CuHg2GaTe4 (space group I-4)
functional: HSE
theoretical E_g: 0.61 eV

SnP2H8Br6 (space group Fm-3m)
functional: HSE
theoretical E_g: 2.38 eV